First-principles data

crystal & case & theory & remark & thermodynamic transition level ε(+2/+1) relative to the valence band maximum of amorphous La2O3 [eV] & thermodynamic transition level ε(+1/0) relative to the valence band maximum of amorphous La2O3 [eV] \\
\hline
O_i near the a-La2O3/a-SiO2 interface & in amorphous La2O3, 5.3 Å away from interface 1, relaxed coordination 3 × La + 1 × O in charge state +2 and 4 × La in charge state -2 & HISS & one site in one model; a metastable level in HSE06; the same calculation in HSE06 missed its lab check & 2.40 & 1.08 \\